h-BN (P63/mmc) (+3% uniaxial strain along [11-20]) was studied in LDA, where its theoretical band gap equals 3.25 eV. As measured, unstrained BN (hexagonal (h-BN), P63/mmc) has a band gap of 5.8 eV (reflection).
Within RPBE, Zr₂CaBaO₆ (P4/mmm) is found to have a theoretical band gap of 3.28 eV.
spinel Ga<sub>2</sub>MgO<sub>4</sub> (pressurized to 10 GPa) was studied in HSE06@PBE, where its theoretical band gap equals 5.48 eV.
rhombohedral KO<sub>3</sub>I was studied in LDA, where its theoretical band gap equals 2.07 eV. Experimentally, KO3I (P1) has an optical gap of 4.02 eV (single crystal, 298 K, optical absorption edge).